crystal, space group, method, result
Zn2SiO4, R-3, DFT-r2SCAN, B0 138 GPa
AgZn3InS5, P1, "G₀W₀@r²SCAN, before the exciton", calculated G₀W₀ quasiparticle gap (excitonic effects neglected) 2.60 eV